## Ti-doped 4H-SiC (P6₃mc, 3.0×10²¹ cm⁻³, 6.25% of C sites substituted), charge-neutral periodic doping, quasicubic site bonded to 4 silicon atoms, cell fixed to the undoped r2SCAN lattice, dopant site symmetry m, no spin-orbit interaction
LAK on r²SCAN geometries results
remark: not checked against measurements; the structure may be peculiar to so small a cell
center of the conduction-band Ti d level relative to the valence band edge: 4.26 eV
conduction-band Ti d-level bottom (VBM set to zero): 3.01 eV
top of the Ti d states in the conduction band, measured from the valence band maximum: 7.46 eV
Ti d-level occupancy (level in the CB): 0.0 %
Ti contribution to the Ti d-derived level in the conduction band: 42 %